Simulation summary

formula; space group; case; method; result
orthorhombic KAuThSe3; Cmcm; recoil-free γ-ray resonance absorption by gold-197; r²SCAN+rVV10; "quadrupole splitting (Au) -1.03 mm/s; field gradient Vzz (Au) -9.44 ×10²¹ V/m²; field gradient's asymmetry (Au) 0.41"
monoclinic La4IrNSe2; P2/m; recoil-free γ-ray resonance absorption by iridium-193; r²SCAN+rVV10; "quadrupole splitting (Ir) 6.25 mm/s; field gradient Vzz (Ir) 40.0 ×10²¹ V/m²; field gradient's asymmetry (Ir) 0.26"
IrZn; C2/m; 193Ir Mössbauer spectrum; DFT-r2SCAN; "quadrupole splitting (Ir) 0.89 mm/s; field gradient Vzz (Ir) 5.57 ×10²¹ V/m²; field gradient's asymmetry (Ir) 0.44"
rhombohedral Sc4Co2NiIr; R-3m; recoil-free γ-ray resonance absorption by iridium-193; DFT-r2SCAN; "quadrupole splitting (Ir) -0.04 mm/s; field gradient Vzz (Ir) -0.28 ×10²¹ V/m²; field gradient's asymmetry (Ir) 0.00"
Au2Ga13; P-1; 197Au Mössbauer spectrum; DFT-r2SCAN; "quadrupole splitting (Au) 1.51 mm/s; field gradient Vzz (Au) 13.9 ×10²¹ V/m²; field gradient's asymmetry (Au) 0.38"
Hf2ZrNiIr2Al3; Amm2; 193Ir Mössbauer spectrum; DFT-r2SCAN; "quadrupole splitting (Ir) 6.70 mm/s; field gradient Vzz (Ir) 43.4 ×10²¹ V/m²; field gradient's asymmetry (Ir) 0.03"
orthorhombic TiIrPd; Cmcm; recoil-free γ-ray resonance absorption by iridium-193; DFT-r2SCAN; "quadrupole splitting (Ir) -2.68 mm/s; field gradient Vzz (Ir) -16.5 ×10²¹ V/m²; field gradient's asymmetry (Ir) 0.58"
hexagonal CaY2Au6; P6/mmm; recoil-free γ-ray resonance absorption by gold-197; DFT-r2SCAN; "quadrupole splitting (Au) 3.70 mm/s; field gradient Vzz (Au) 33.5 ×10²¹ V/m²; field gradient's asymmetry (Au) 0.50"
Mg8IrPd2; Immm; 193Ir Mössbauer spectrum; DFT-r2SCAN; "quadrupole splitting (Ir) -2.09 mm/s; field gradient Vzz (Ir) -13.5 ×10²¹ V/m²; field gradient's asymmetry (Ir) 0.10"
AuGe2S2; C2/m; 197Au Mössbauer spectrum; r²SCAN+rVV10; "quadrupole splitting (Au) -3.70 mm/s; field gradient Vzz (Au) -34.9 ×10²¹ V/m²; field gradient's asymmetry (Au) 0.01"
rhombohedral Y2Au6Al3; R-3c; recoil-free γ-ray resonance absorption by gold-197; DFT-r2SCAN; "quadrupole splitting (Au) 1.14 mm/s; field gradient Vzz (Au) 9.87 ×10²¹ V/m²; field gradient's asymmetry (Au) 0.73"
cubic Mg3Ir2Ga; Fd-3m; recoil-free γ-ray resonance absorption by iridium-193; DFT-r2SCAN; "quadrupole splitting (Ir) -2.57 mm/s; field gradient Vzz (Ir) -16.7 ×10²¹ V/m²; field gradient's asymmetry (Ir) 0.00"